Calculated properties

PBEsol predicts that B1-phase GaN with Sc occupying 29.2% of cation sites (zero stress, one Ga$_{34}$Sc$_{14}$N$_{48}$ special quasirandom structure (SQS)) has a lattice constant a of 4.303 Å.
r2SCAN+rVV10 predicts that rutile TiO2 with 1 N for O and 1 interstitial H in 8 formula units (lowest arrangement found, stress-free, space group Cm, the ideal rutile cell's axes a ≤ b) (remark: not checked against measurements) has a lattice constant a of 4.553 Å, a lattice constant b of 4.656 Å, a lattice constant c of 2.959 Å, a volume per formula unit of 31.37 Å³ and a largest deviation of a cell angle from 90° of 0.3 degrees.
LDA gives TiO$_2$ anatase ((001) film clamped to the lattice of SrVO3, space group I41/amd, the ideal anatase cell's axes a ≤ b) (remark: not checked against measurements) a lattice constant a of 3.776 Å, a lattice constant b of 3.776 Å, a lattice constant c of 9.332 Å and a volume per formula unit of 33.27 Å³.
r2SCAN gives Heusler Pd$_2$ScAl (space group Fm$\bar{3}$m) (remark: the lattice has imaginary phonons at 295 K in one or more functionals) a lattice constant a of 6.3428 Å.
r2SCAN+rVV10 gives rutile TiO$_2$ ((001) layer strained 25% of the way to a lattice match with IrO$_2$, symmetry P42/mnm, ideal rutile parent-cell axes, a ≤ b) (remark: not checked against measurements) a lattice constant a of 4.556 Å, a lattice constant b of 4.556 Å, a lattice constant c of 2.962 Å and a volume per formula unit of 30.75 Å³.
r2SCAN+rVV10 gives La-substituted wurtzite AlN (33.3% cation-site substitution) ((0001) thin film under 0% biaxial strain, one quasirandom Al$_{32}$La$_{16}$N$_{48}$ supercell) (remark: not checked against measurements) a lattice constant a of 3.377 Å and a lattice constant c of 5.401 Å.
r2SCAN gives Zr$_5$ZnSb$_3$ (space group P6$_3$/mcm) a lattice constant a of 8.636 Å and a lattice constant c of 5.849 Å. Measurements on it find a = 8.607, c = 5.836 Å (Mn5Si3 type, Zn-filled).
r2SCAN gives h-BN-like GaN with 8.33% Gd substitution on the cation sublattice, layers constrained to be planar (epitaxially strained to the (0001) plane of the wurtzite phase at -1% biaxial strain, single Ga$_{44}$Gd$_4$N$_{48}$ SQS) (remark: not checked against measurements) a lattice constant a of 3.210 Å and a lattice constant c of 5.477 Å.